Computed values

Q: What does DD-r²SCANH with spin-orbit coupling give for CuZnBeAlTe4 (No. 82)?
A: The theoretical band-gap energy is 2.50 eV.

Q: What does G0W0 with spin-orbit coupling give for BiTh3N3 (C2/m)?
A: The theoretical band-gap energy is 0.84 eV.

Q: What does HSE06 give for V2O5 (vanadium pentoxide) (No. 62)?
A: The theoretical band-gap energy is 3.56 eV.
Measurements on V2O5 (Pmmn) find a band gap of 2.2 eV (indirect).

Task: estimate the r²SCAN+U+rVV10 result for Co2(SeO3)(TeO3) (No. 146).
Answer: theoretical band-gap energy 2.98 eV